Computed values

cubic ZrV₂O₇(100) (space group Pa3̄, No. 205), on: anion | r²SCAN+U | adsorption energy E_ads of CH₃ on a surface anion: 0.75 eV
HfV2O7 (space group Pa-3), (100) surface, on: anion | r²SCAN+U | adsorption energy E_ads of CH₃ on a surface anion: 0.74 eV